## B-tantalum pentoxide, chromium replacing tantalum, in the growth that favours it most, with chemical potentials relative to the elements of -4.58 eV for Cr and -8.07 eV for Ta
r²SCAN with HSE06 band edges results
remark: not checked against measurements
formation energy in the +1 charge state with the Fermi level at the valence band maximum: 0.19 eV
formation energy in the 0 charge state with the Fermi level at the valence band maximum: 1.78 eV
formation energy in the -1 charge state with the Fermi level at the valence band maximum: 3.81 eV
formation energy in the -2 charge state with the Fermi level at the valence band maximum: 6.07 eV

## ferroelectric lithium niobate [R3c, rhombohedral], antimony replacing niobium, in the growth that favours it most, with chemical potentials relative to the elements of -0.16 eV for Sb and -4.88 eV for Nb
r²SCAN with HSE06 band edges results
remark: not checked against measurements
formation energy in the 0 charge state with the Fermi level at the valence band maximum: 0.21 eV
formation energy with the Fermi level at midgap: 0.21 eV

## α-silicon nitride, beryllium replacing silicon, on the 6c site with 4 N neighbours at a mean 1.73 Å, in the growth that favours it most, with chemical potentials relative to the elements of -1.92 eV for Be and -1.6 eV for Si
r²SCAN with HSE06 band edges results
remark: not checked against measurements
formation energy in the 0 charge state with the Fermi level at the valence band maximum: 4.38 eV
formation energy in the -1 charge state with the Fermi level at the valence band maximum: 5.38 eV
formation energy in the -2 charge state with the Fermi level at the valence band maximum: 7.24 eV
formation energy with the Fermi level at midgap: 1.11 eV

## B3 aluminum phosphide, indium replacing aluminum, in the growth that favours it most, with chemical potentials relative to the elements of -0.76 eV for In and -1.49 eV for Al
r²SCAN with HSE06 band edges results
remark: not checked against measurements
formation energy in the 0 charge state with the Fermi level at the valence band maximum: 0.12 eV
formation energy with the Fermi level at midgap: 0.12 eV

## InAs (indium arsenide), bismuth replacing arsenic, in the growth that favours it most, with chemical potentials relative to the elements of 0 eV for Bi and -0.64 eV for As
r²SCAN+rVV10 with HSE06 band edges results
remark: the defect may not keep this charge in a larger cell; not checked against measurements
formation energy in the +2 charge state with the Fermi level at the valence band maximum: 0.58 eV
formation energy in the +1 charge state with the Fermi level at the valence band maximum: 0.39 eV

## ZnInGaO4 [R3m], Li on Ga's site, in the growth that favours it most, with chemical potentials relative to the elements of -2.91 eV for Li and -3.76 eV for Ga
r²SCAN with HSE06 band edges results
remark: not checked against measurements
formation energy in the +2 charge state with the Fermi level at the valence band maximum: 3.14 eV
formation energy in the -2 charge state with the Fermi level at the valence band maximum: 5.77 eV

## ZnO (zinc oxide), molybdenum replacing zinc, in the growth that favours it most, with chemical potentials relative to the elements of -0.07 eV for Mo and -0.08 eV for Zn
r²SCAN with HSE06 band edges results
remark: an unsure finite-size correction; not checked against measurements
formation energy in the +4 charge state with the Fermi level at the valence band maximum: -4.61 eV
formation energy in the +3 charge state with the Fermi level at the valence band maximum: -4.13 eV
formation energy with the Fermi level at midgap: -0.31 eV

## AlAs (aluminum arsenide), phosphorus replacing arsenic, in the growth that favours it most, with chemical potentials relative to the elements of -0.24 eV for P and 0 eV for As
r²SCAN with HSE06 band edges results
remark: not checked against measurements
formation energy in the 0 charge state with the Fermi level at the valence band maximum: 0.04 eV
formation energy with the Fermi level at midgap: 0.04 eV

## cubic SrTiO3 [Pm-3m], Ru on Sr's site, in the growth that favours it most, with chemical potentials relative to the elements of 0 eV for Ru and -5.46 eV for Sr
r²SCAN with HSE06 band edges results
remark: not checked against measurements
formation energy in the +4 charge state with the Fermi level at the valence band maximum: -3.95 eV
formation energy in the +3 charge state with the Fermi level at the valence band maximum: -3.07 eV
formation energy in the +2 charge state with the Fermi level at the valence band maximum: -1.96 eV
formation energy in the +1 charge state with the Fermi level at the valence band maximum: -0.14 eV
formation energy in the 0 charge state with the Fermi level at the valence band maximum: 2.14 eV
formation energy in the -1 charge state with the Fermi level at the valence band maximum: 5.42 eV

## molybdenite (molybdenum disulfide) [P6_3/mmc, hexagonal], tungsten interstitial, with the pure elements as reservoirs
hybrid DFT (HSE06) results
remark: a lower state may be missing; a hybrid suits this metal reservoir poorly; not checked against measurements
formation energy in the -1 charge state with the Fermi level at the valence band maximum: 6.72 eV
formation energy in the -2 charge state with the Fermi level at the valence band maximum: 8.06 eV

## GaN (gallium nitride), barium replacing gallium, in the growth that favours it most, with chemical potentials relative to the elements of -1.44 eV for Ba and -0.27 eV for Ga
r²SCAN with HSE06 band edges results
remark: not converged with the cell's size; not checked against measurements
formation energy in the +1 charge state with the Fermi level at the valence band maximum: 5.17 eV
formation energy in the 0 charge state with the Fermi level at the valence band maximum: 5.84 eV
formation energy in the -1 charge state with the Fermi level at the valence band maximum: 7.04 eV
formation energy with the Fermi level at midgap: 5.43 eV

## alpha-quartz silica, palladium interstitial, in the growth that favours it most, with chemical potentials relative to the elements of 0 eV for Pd
r²SCAN with HSE06 band edges results
remark: a lower state may be missing; not checked against measurements
formation energy in the +1 charge state with the Fermi level at the valence band maximum: -0.35 eV
formation energy in the 0 charge state with the Fermi level at the valence band maximum: 3.90 eV
formation energy in the -1 charge state with the Fermi level at the valence band maximum: 10.57 eV
formation energy in the -2 charge state with the Fermi level at the valence band maximum: 17.53 eV
formation energy with the Fermi level at midgap: 3.55 eV

## 2H-tungsten diselenide, cobalt interstitial, in the growth that favours it most, with chemical potentials relative to the elements of 0 eV for Co
r²SCAN+rVV10 with HSE06 band edges results
remark: a lower state may be missing; not checked against measurements
formation energy in the +2 charge state with the Fermi level at the valence band maximum: 1.47 eV
formation energy in the +1 charge state with the Fermi level at the valence band maximum: 1.34 eV
formation energy in the 0 charge state with the Fermi level at the valence band maximum: 2.14 eV
formation energy in the -1 charge state with the Fermi level at the valence band maximum: 3.09 eV
formation energy with the Fermi level at midgap: 2.09 eV

## 2H-molybdenum diselenide, niobium replacing molybdenum, in the growth that favours it most, with chemical potentials relative to the elements of -1.6 eV for Nb and -0.85 eV for Mo
r²SCAN+rVV10 with HSE06 band edges results
remark: not checked against measurements
formation energy in the -1 charge state with the Fermi level at the valence band maximum: 0.36 eV
formation energy with the Fermi level at midgap: -0.34 eV

## tetragonal barium titanate [P4mm, tetragonal], ruthenium interstitial, with the pure elements as reservoirs
hybrid DFT (HSE06) results
remark: the perfect host is probably unstable at 0 K; a lower state may be missing; a hybrid suits this metal reservoir poorly; not checked against measurements
formation energy in the 0 charge state with the Fermi level at the valence band maximum: 5.15 eV

## zinc-blende GaP [F-43m], Sb on P's site, in the growth that favours it most, with chemical potentials relative to the elements of 0 eV for Sb and -0.58 eV for P
r²SCAN with HSE06 band edges results
remark: not checked against measurements
formation energy in the 0 charge state with the Fermi level at the valence band maximum: 0.59 eV
formation energy with the Fermi level at midgap: 0.59 eV

## h-boron nitride [P6_3/mmc, hexagonal], tantalum replacing boron, with the pure elements as reservoirs
hybrid DFT (HSE06) results
remark: a hybrid suits this metal reservoir poorly; not checked against measurements
formation energy in the -2 charge state with the Fermi level at the valence band maximum: 15.95 eV

## hexagonal germanium dioxide, hafnium replacing germanium, in the growth that favours it most, with chemical potentials relative to the elements of -6.41 eV for Hf and 0 eV for Ge
r²SCAN with HSE06 band edges results
remark: not converged with the cell's size; not checked against measurements
formation energy in the +3 charge state with the Fermi level at the valence band maximum: -0.61 eV

## rhombohedral yttrium oxyfluoride [R-3m, rhombohedral], ruthenium interstitial, with the pure elements as reservoirs
hybrid DFT (HSE06) results
remark: a lower state may be missing; a hybrid suits this metal reservoir poorly; not checked against measurements
formation energy in the 0 charge state with the Fermi level at the valence band maximum: 6.35 eV
formation energy in the -2 charge state with the Fermi level at the valence band maximum: 17.79 eV

## wurtzite cadmium sulfide, ruthenium interstitial, in the growth that favours it most, with chemical potentials relative to the elements of 0 eV for Ru
r²SCAN+rVV10 with HSE06 band edges results
remark: a lower state may be missing; not checked against measurements
formation energy in the +2 charge state with the Fermi level at the valence band maximum: 0.81 eV
formation energy in the +1 charge state with the Fermi level at the valence band maximum: 2.11 eV
formation energy in the 0 charge state with the Fermi level at the valence band maximum: 3.86 eV
formation energy in the -1 charge state with the Fermi level at the valence band maximum: 6.63 eV
formation energy with the Fermi level at midgap: 3.04 eV

## Si (silicon), lithium interstitial, in the growth that favours it most, with chemical potentials relative to the elements of -0.42 eV for Li
r²SCAN with HSE06 band edges results
remark: a lower state may be missing; not checked against measurements
formation energy in the +1 charge state with the Fermi level at the valence band maximum: -0.20 eV
formation energy with the Fermi level at midgap: 0.37 eV

## α-beryllium oxide, gallium replacing beryllium, in the growth that favours it most, with chemical potentials relative to the elements of -0.17 eV for Ga and -2.59 eV for Be
r²SCAN with HSE06 band edges results
remark: not checked against measurements
formation energy in the +1 charge state with the Fermi level at the valence band maximum: -2.79 eV
formation energy in the 0 charge state with the Fermi level at the valence band maximum: 4.41 eV
formation energy in the -1 charge state with the Fermi level at the valence band maximum: 11.37 eV
formation energy in the -2 charge state with the Fermi level at the valence band maximum: 20.47 eV
formation energy with the Fermi level at midgap: 2.00 eV

## rutile SnO2 [P42/mnm], In on Sn's site, in the growth that favours it most, with chemical potentials relative to the elements of -2.98 eV for In and -3.41 eV for Sn
r²SCAN with HSE06 band edges + a polaron self-interaction correction results
remark: not checked against measurements
formation energy in the 0 charge state with the Fermi level at the valence band maximum: 2.12 eV

## Si2ON2 (disilicon dinitride oxide) [Cmc2_1, orthorhombic], chromium interstitial, in the growth that favours it most, with chemical potentials relative to the elements of 0 eV for Cr
r²SCAN with HSE06 band edges results
remark: a lower state may be missing; not checked against measurements
formation energy in the +1 charge state with the Fermi level at the valence band maximum: -0.68 eV
formation energy in the 0 charge state with the Fermi level at the valence band maximum: 4.67 eV
formation energy in the -1 charge state with the Fermi level at the valence band maximum: 9.58 eV
formation energy in the -2 charge state with the Fermi level at the valence band maximum: 15.34 eV
formation energy with the Fermi level at midgap: 2.63 eV

## hexagonal molybdenum ditelluride, antimony replacing tellurium, in the growth that favours it most, with chemical potentials relative to the elements of -0.03 eV for Sb and -0.35 eV for Te
r²SCAN+rVV10 with HSE06 band edges results
remark: not checked against measurements
formation energy in the -1 charge state with the Fermi level at the valence band maximum: 1.28 eV
formation energy with the Fermi level at midgap: 0.69 eV

## GeAsSe [Pnna], Br on Se's site, with chemical potentials relative to the elements of 0 eV for Br and 0 eV for Se
r²SCAN+rVV10 with HSE06 band edges results
remark: not checked against measurements
formation energy in the +1 charge state with the Fermi level at the valence band maximum: -0.57 eV
formation energy in the 0 charge state with the Fermi level at the valence band maximum: 0.96 eV
formation energy in the -1 charge state with the Fermi level at the valence band maximum: 2.46 eV
formation energy with the Fermi level at midgap: 0.57 eV

## diamond (carbon), substitutional rhenium impurity, in the growth that favours it most, with chemical potentials relative to the elements of -0.18 eV for Re and 0.12 eV for C
r²SCAN with HSE06 band edges results
remark: not converged with the cell's size; not checked against measurements
formation energy in the +1 charge state with the Fermi level at the valence band maximum: 11.19 eV
formation energy in the 0 charge state with the Fermi level at the valence band maximum: 12.94 eV
formation energy in the -1 charge state with the Fermi level at the valence band maximum: 16.22 eV
formation energy with the Fermi level at midgap: 12.94 eV

## zinc-blende InSb [F-43m], Te on Sb's site, in the growth that favours it most, with chemical potentials relative to the elements of -0.88 eV for Te and -0.41 eV for Sb
r²SCAN+rVV10 with HSE06 band edges results
remark: an unsure finite-size correction; not checked against measurements
formation energy in the +1 charge state with the Fermi level at the valence band maximum: -0.25 eV
formation energy with the Fermi level at midgap: -0.07 eV

## tetragonal lead titanate, silicon interstitial, in the growth that favours it most, with chemical potentials relative to the elements of -3.77 eV for Si
r²SCAN with HSE06 band edges results
remark: a lower state may be missing; an unsure finite-size correction; not checked against measurements
formation energy in the +4 charge state with the Fermi level at the valence band maximum: -3.34 eV
formation energy with the Fermi level at midgap: 2.77 eV

## 3C-SiC [F-43m], Mo on C's site, in the growth that favours it most, with chemical potentials relative to the elements of -0.31 eV for Mo and -0.04 eV for C
r²SCAN with HSE06 band edges results
remark: not converged with the cell's size; not checked against measurements
formation energy in the +2 charge state with the Fermi level at the valence band maximum: 5.34 eV
formation energy in the +1 charge state with the Fermi level at the valence band maximum: 6.68 eV
formation energy in the 0 charge state with the Fermi level at the valence band maximum: 8.59 eV
formation energy in the -1 charge state with the Fermi level at the valence band maximum: 11.31 eV
formation energy with the Fermi level at midgap: 7.57 eV

## monoclinic arsenic telluride, phosphorus replacing tellurium, on the 4i site with 3 As neighbours at a mean 2.80 Å, in the growth that favours it most, with chemical potentials relative to the elements of 0 eV for P and -0.01 eV for Te
r²SCAN+rVV10 with HSE06 band edges results
remark: not converged with the cell's size; not checked against measurements
formation energy in the +1 charge state with the Fermi level at the valence band maximum: 1.44 eV

## HfZrO4 [P-1], interstitial P, an ordered alloy, in the growth that favours it most, with chemical potentials relative to the elements of 0 eV for P
r²SCAN with HSE06 band edges results
remark: a lower state may be missing; not checked against measurements
formation energy in the +3 charge state with the Fermi level at the valence band maximum: -6.01 eV
formation energy in the +1 charge state with the Fermi level at the valence band maximum: 0.91 eV
formation energy in the -1 charge state with the Fermi level at the valence band maximum: 8.96 eV
formation energy in the -2 charge state with the Fermi level at the valence band maximum: 13.77 eV
formation energy in the -3 charge state with the Fermi level at the valence band maximum: 17.72 eV
formation energy with the Fermi level at midgap: 2.06 eV